Calculated properties

Compound	System	Functional	Remark	Binding energy (positive if bound) relative to 2 separate atoms of interstitial H 5.1 Å into the amorphous SiO2 (Fermi level at mid-gap of monolayer MoS2) [eV]	Binding energy (positive if bound) relative to 2 separate atoms of interstitial H 5.1 Å into the amorphous SiO2 (Fermi level at the CBM of monolayer MoS2) [eV]
O vacancy with 2 H atoms added near the interface between amorphous SiO2 and monolayer MoS2	1.8 Å into the amorphous SiO2 from interface 1	r²SCAN+rVV10	one site in one model; not checked against measurements	3.69	4.86